DFT results

## orthorhombic PtPd2Cu in Cmcm, (001) surface, 9.6 Å film
r²SCAN+D3(BJ) results
work function: 5.24 eV

## orthorhombic La3AuAg3 in Imm2, (010) surface, 9.4 Å film
r²SCAN+SOC results
work function: 3.25 eV

## Au3Sb2, (0001)-oriented slab, about 8 Å thick
GGA-PBEsol results
remark: doubtful
work function: 4.57 eV

## tetragonal FePdNi in I4mm, (100) surface, 3.9 Å film
GGA-PBEsol results
work function: 4.54 eV